Computed values

According to DFT (r2SCAN), ReTaC (space group P4/nmm) has a volume of 12.4 Å³ per atom.

At the DFT (r2SCAN) level, Cs3PrN2 (space group P-421m) shows a formation energy of -0.50 eV per atom.

At the DFT (r2SCAN) level, ordered FeGa₀.₂Al₀.₈ (space group P4/mmm) shows a formation energy of -0.22 eV per atom.

According to DFT (r2SCAN), FeNbHf₂ (space group R3̄m) has a formation energy of -0.03 eV per atom.

According to DFT (r2SCAN), RuTi₄Ge (space group C2/m) (remark: the magnetic order is undecided) has a magnetic moment of 0.09 μB per atom.

At the DFT (r2SCAN) level, CuLa₂SiN₄ (space group P1) shows a volume of 15.0 Å³ per atom.

At the r2SCAN+rVV10 level, Bi4As2S3 (space group C2/m) shows a density of 7.34 g/cm³, an energy above competing phases of 40 meV/atom and a cohesive energy of 3.07 eV/atom.

At the DFT (r2SCAN) level, AcPtBi (space group Pnma) shows a relative energy of the half-Heusler form of -7 meV per atom.

At the DFT (r2SCAN) level, IrIn₂O₅ (space group P2/m) shows a density of 7.90 g/cm³, an energy above competing phases of 141 meV/atom, a cohesive energy of 4.64 eV/atom and a states at Fermi level of 0.07 per eV per atom.

According to r2SCAN+rVV10, InScPt₂Te₅ (space group C2/m) has a volume of 26.1 Å³ per atom.

At the r2SCAN+rVV10 level, MoIrO₅ (space group P1̄) shows a formation energy of -1.54 eV per atom.

At the DFT (r2SCAN) level, SnYSr₂N₃ (space group P4̄m2) shows a magnetic moment of 0.00 μB per atom.

According to DFT (r2SCAN), Fe₇As₁₇ (space group C2/m) has a formation energy of -0.06 eV per atom.

At the hybrid DFT (HSE06) level, Fe3AlO6 (space group R3) shows a magnetic moment of 0.50 μB per atom.

According to DFT (r2SCAN), Ba₂CuO₅B (space group P2/m) has a density of 4.92 g/cm³, an energy above competing phases of 36 meV/atom and a cohesive energy of 5.53 eV/atom.

At the DFT (r2SCAN) level, TiBa₄Li₄B₃₀ (space group P4/m) shows a density of 3.99 g/cm³, a cohesive energy of 5.61 eV/atom and a states at Fermi level of 0.086 per eV per atom.

According to DFT (r2SCAN), ZrAg3Si (space group C2/m) has a formation energy of -0.26 eV per atom.

At the DFT (r2SCAN) level, W₆Ge (space group C2/m) shows a volume of 15.6 Å³ per atom.

According to DFT (r2SCAN), Sn₆TlCo₂La₃ (space group Cmmm) has a formation energy of -0.53 eV per atom.

At the DFT (r2SCAN) level, MoAl₂O₅ (space group Pnnm) shows a volume of 11.8 Å³ per atom.

At the r2SCANh level, V₂SiO₄ (space group Fd3̄m) shows a volume of 9.9 Å³ per atom.

At the DFT (r2SCAN) level, Zr₂SiO₆ (space group P4₂/mnm) shows a calculated least direct gap of 2.95 eV.

At the DFT (r2SCAN) level, SnPtBa₂ (space group Cmcm) shows a magnetic moment of 0.00 μB per atom.

According to DFT (r2SCAN), Sn₃In₄O₁₂ (space group R3) has a magnetic moment of 0.00 μB per atom.

According to PBEsol+DMFT at 600 K with a fixed double counting, paramagnetic, Al₇NiCu₆Te₁₄ (space group P4̄m2) (double counting: fixed, bands: pbesol, kelvin: 600) has a paramagnet's gap by DMFT of 0.7 eV, a paramagnet's largest lasting local moment along one axis by DMFT of 0.90 μB and a largest instantaneous local moment along one axis by DMFT of 1.02 μB.

According to DFT (r2SCAN), Cu₂WScC (space group P4/nmm) has a magnetic moment of 0.00 μB per atom.

At the r2SCAN+U level, Mo₃Al₂ScO₉ (space group P3̄) shows a largest atomic moment of 1.72 μB, a magnetisation of 0.00 T and a lead of parallel spins over the best other order of -346 meV per magnetic atom.

At the r2SCAN+U+rVV10 level, TiCO₃ (space group P3̄) shows a calculated band gap of 0.00 eV.

At the DFT (r2SCAN) level, Fe7Co8Sn (space group I4/mmm) shows a magnetic moment of 2.20 μB per atom.

At the the RPA on formation and cohesion (on r2SCAN's orbitals) level, calcite-type aluminium orthoborate shows a formation energy by the RPA of -3.04 eV per atom and a cohesive energy by the RPA of 6.27 eV per atom.

At the r2SCAN+rVV10 level, BiTe₃ (space group R3̄m) shows a bulk modulus of 29 GPa.

According to r2SCAN+U+rVV10, Mo₂SnO₆ (space group Pbcn) has a volume of 11.6 Å³ per atom.